We ran r2SCAN and r2SCAN+rVV10 on HgCd3Te4 (P-4m2, tetragonal) (remark: signs depend on the cell's orientation) and found that its linear electrooptic coefficient r51 (ionic term) is 1.93 pm/V and its linear electrooptic coefficient r13 (ionic term) is 1.04 pm/V.

When Zn4SeS3 (R3m, rhombohedral) is calculated with r2SCAN (remark: signs depend on the cell's orientation), the linear electrooptic coefficient r33 (ionic term) is -0.43 pm/V, the linear electrooptic coefficient r22 (ionic term) is -0.34 pm/V, the linear electrooptic coefficient r51 (ionic term) is 0.24 pm/V and the linear electrooptic coefficient r13 (ionic term) is 0.24 pm/V.